First-principles data

1T-platinum(IV) sulfide, Mn dopant on a Pt site, at the allowed chemical potentials that minimize its formation energy
functional: r²SCAN+rVV10 with HSE06 band edges
formation energy at the VBM for charge state 0: 0.38 eV
formation energy at the VBM for charge state -1: 1.28 eV

cubic Ca2NF (calcium nitride fluoride) (Fd-3m), O dopant on a F site, at the allowed chemical potentials that minimize its formation energy
functional: r²SCAN with HSE06 band edges
remark: further charges may be stable
formation energy at the VBM for charge state 0: 0.86 eV

orthorhombic Sr2GeO4 (strontium orthogermanate) (Fddd), O self-interstitial, at the allowed chemical potentials that minimize its formation energy
functional: r²SCAN with HSE06 band edges
formation energy at the VBM for charge state +1: 1.07 eV

TaVO5 (P21/c), Mo on V's site, site 4e at 0.35 0.24 0.91, in the growth that favours it most
functional: r²SCAN with HSE06 band edges
remark: further charges may be stable
formation energy at the VBM for charge state +1: -2.91 eV

cubic SrSiO3 (strontium metasilicate) (Pm-3m), Co dopant on a Sr site, at the allowed chemical potentials that minimize its formation energy
functional: r²SCAN with HSE06 band edges
remark: further charges may be stable
formation energy at the VBM for charge state +3: 0.98 eV
formation energy at the VBM for charge state +1: 0.84 eV

diopside-type CaMgGe2O6, Sb dopant on a Ge site, at the allowed chemical potentials that minimize its formation energy
functional: r²SCAN with HSE06 band edges
formation energy at the VBM for charge state +1: -1.29 eV
formation energy at the VBM for charge state 0: 2.23 eV
formation energy at the VBM for charge state -1: 6.09 eV

cubic CaSnF6 (Fm-3m), Sb dopant on a Sn site, at the allowed chemical potentials that minimize its formation energy
functional: r²SCAN with HSE06 band edges
formation energy at the VBM for charge state 0: 1.30 eV

wadsleyite (dimagnesium silicate) (Imma), O-site vacancy, 4e position (0, 0.25, 0.78), grown under conditions most conducive to this defect
functional: r²SCAN with HSE06 band edges
remark: further charges may be stable
formation energy at the VBM for charge state +2: -4.28 eV
formation energy at the VBM for charge state +1: -1.52 eV
formation energy at the VBM for charge state 0: 2.75 eV

monoclinic Mg2HfO4 (C2/m), Mn dopant on a Hf site, at the allowed chemical potentials that minimize its formation energy
functional: r²SCAN with HSE06 band edges
remark: further charges may be stable
formation energy at the VBM for charge state +3: 1.86 eV
formation energy at the VBM for charge state +1: 1.53 eV
formation energy at the VBM for charge state 0: 1.27 eV
formation energy at the VBM for charge state -1: 4.03 eV
formation energy at the VBM for charge state -2: 8.14 eV

rhodium sesquioxide(II), Cl dopant on an O site, Wyckoff position 8d at (0.15, 0.11, 0.39), chemical potential limit that minimizes the defect formation energy
functional: r²SCAN with HSE06 band edges
remark: further charges may be stable
formation energy at the VBM for charge state +1: 1.04 eV

tetragonal ordered Hf0.75Zr0.25O2 (I-42m), N dopant on an O site, 8i, frac. coords. 0.25 0.25 0.1, growth conditions minimizing the defect's E_form
functional: r²SCAN with HSE06 band edges
remark: further charges may be stable
formation energy at the VBM for charge state +3: -4.25 eV
formation energy at the VBM for charge state +2: -2.27 eV
formation energy at the VBM for charge state +1: -0.40 eV
formation energy at the VBM for charge state 0: 2.68 eV
formation energy at the VBM for charge state -1: 4.26 eV

tetragonal Li2CaGeO4 (lithium calcium germanate) (I-42m), Al dopant on a Ge site, at the allowed chemical potentials that minimize its formation energy
functional: r²SCAN with HSE06 band edges
formation energy at the VBM for charge state 0: 1.50 eV
formation energy at the VBM for charge state -1: 3.31 eV

BaPdTeO6 (P312), Ba on Pd's site, in equilibrium with the phases into which the crystal would decompose
functional: r²SCAN with HSE06 band edges
remark: further charges may be stable
formation energy at the VBM for charge state -1: 6.53 eV
formation energy at the VBM for charge state -2: 8.21 eV

monoclinic La5O2NS4 (C2/m), F dopant on a S site, 4i, frac. coords. 0.34 0 0.76, growth conditions minimizing the defect's E_form
functional: r²SCAN with HSE06 band edges
remark: further charges may be stable
formation energy at the VBM for charge state +1: -1.50 eV
formation energy at the VBM for charge state 0: 0.73 eV

tetragonal TiSnO4 (I41md), Cl dopant on an O site, 8b (0 0.2 0.24), allowed μ_i giving the lowest defect E_form
functional: r²SCAN with HSE06 band edges
remark: further charges may be stable
formation energy at the VBM for charge state +1: -0.65 eV

monoclinic ordered Sc0.125Ga0.875N (Cm), Eu dopant on a Sc site, at the allowed chemical potentials that minimize its formation energy
functional: r²SCAN with HSE06 band edges
formation energy at the VBM for charge state +1: 0.78 eV

MgSO4 (Cmcm), Cu on Mg's site, in the growth that favours it most
functional: r²SCAN with HSE06 band edges
formation energy at the VBM for charge state +1: -0.74 eV
formation energy at the VBM for charge state 0: 0.30 eV

rutile titania, F interstitial, at the allowed chemical potentials that minimize its formation energy
functional: r²SCAN with HSE06 band edges
formation energy at the VBM for charge state +1: 1.17 eV

cubic TiSiO4 (titanium orthosilicate) (F-43m), Nb dopant on a Ti site, at the allowed chemical potentials that minimize its formation energy
functional: r²SCAN with HSE06 band edges
remark: further charges may be stable
formation energy at the VBM for charge state +1: -2.97 eV
formation energy at the VBM for charge state 0: 1.63 eV
formation energy at the VBM for charge state -1: 7.74 eV

triclinic Nb2MoO8 (P1), Mo on the Nb site, lattice site 1a (0 0 0), growth environment most favourable for its incorporation
functional: r²SCAN with HSE06 band edges
remark: further charges may be stable
formation energy at the VBM for charge state +1: -2.23 eV
formation energy at the VBM for charge state 0: 0.21 eV

trigonal YSc2N3 (P-3m1), N self-interstitial, at the allowed chemical potentials that minimize its formation energy
functional: r²SCAN with HSE06 band edges
remark: further charges may be stable
formation energy at the VBM for charge state +3: 3.15 eV

triclinic Ba(PF6)F (P-1), Ba self-interstitial, at the allowed chemical potentials that minimize its formation energy
functional: r²SCAN with HSE06 band edges
remark: further charges may be stable
formation energy at the VBM for charge state +1: 0.42 eV

rutile SnO2 (P42/mnm), Cl on O's site, in the growth that favours it most
functional: r²SCAN with HSE06 band edges
remark: further charges may be stable
formation energy at the VBM for charge state +1: -0.15 eV

orthorhombic SrLaInO4 (Pca21), La on the In site, at the allowed chemical potentials that minimize its formation energy
functional: r²SCAN with HSE06 band edges
formation energy at the VBM for charge state 0: 1.05 eV